PET-MAD-S 1.6 (machine-learned potential) run on trigonal Mo2W4C3Si3 [P3m1, No. 156] finished: shear modulus (Hill average) = 132.6 GPa, Young's modulus (Hill average) = 338.8 GPa, elastic constant C11 = 380.6 GPa, elastic constant C12 = 160.3 GPa, elastic constant C13 = 200.5 GPa, elastic constant C33 = 408.9 GPa
r2SCAN run on Y6NbSe12 [R-3] finished: density of states within about 0.4 eV of the Fermi level = 0.489 states/eV per atom
optB88-vdW run on tetragonal PtPdZr4 [P4/mmm, No. 123] finished: volume = 20.1 Å³/atom
r2SCAN run on orthorhombic AlMgB4 [Immm, No. 71] finished: phonon-limited resistivity at 300 K = 4.1 μΩ cm
HISS run on trigonal Sn2YN3 [P-3m1, No. 164] (remark: without LO-TO splitting) finished: top optical phonon = 551 cm-1
r2SCAN run on NaLiClI [Cc] finished: density = 2.624 g/cm³, mean distance to the nearest neighbour = 2.551 Å, lattice constant a = 8.975 Å, β of the conventional cell = 124.0 °, mean distance from Li to its 2 nearest neighbours = 2.364 Å, mean distance from Na to its 2 nearest neighbours = 2.698 Å
PET-OMat-S (machine-learned potential) run on rhombohedral Zn3Hg2Cd2Te7 [R3m, No. 160] finished: energy of formation = -0.36 eV/atom
optPBE-vdW run on tetragonal Al2Ir3Mo [P4/mmm, No. 123] finished: density of states within about 0.4 eV of the Fermi level = 0.359 states/eV per atom
r2SCAN run on ZnCd3S4 [Pm-3m] (remark: doubtful: the cell and its end members may not have kept one structure) finished: energy of mixing from CdS and ZnS in the Fm-3m structure = 40.18 meV/atom
r2SCAN+rVV10 run on h-BN [P63/mmc, No. 194] finished: calculated band gap = 4.73 eV; vs experiment: band gap = 6.4 eV (hexagonal, approximate)
SCAN run on monoclinic Hf2Ga2O7 [C2/m, No. 12] (remark: doubtful: it includes the strain energy of another functional's geometry) finished: energy of formation = -2.84 eV/atom
LDA run on rhombohedral Zn2CdMgS4 [R3m, No. 160] finished: elastic constant C13 = 57.33 GPa, elastic constant C33 = 129.3 GPa, elastic constant C44 = 17.98 GPa, Poisson's ratio (Hill average) = 0.370, longitudinal speed of sound in a polycrystal = 5.226 km/s, transverse speed of sound in a polycrystal = 2.372 km/s
HSE06 run on tetragonal MoV3 [P4/mmm, No. 123] finished: volume = 13.6 Å³/atom
PBEsol run on monoclinic Al3Ga2Se8 [C2/m, No. 12] finished: bulk modulus = 65 GPa
PBEsol run on tetragonal InLa3Ag2 [P4/mmm, No. 123] finished: resistivity times mean free path, ρλ (along c) = 16.68 10⁻¹⁶ Ω m², Poisson's ratio (Hill average) = 0.387, longitudinal speed of sound in a polycrystal = 3.138 km/s, transverse speed of sound in a polycrystal = 1.350 km/s, elastic Debye temperature = 150.6 K
r2SCAN run on orthorhombic ScGdO3, -1% uniaxial strain parallel to [001] finished: lowest optical phonon at the zone centre (negative if imaginary) = 84.90 cm⁻¹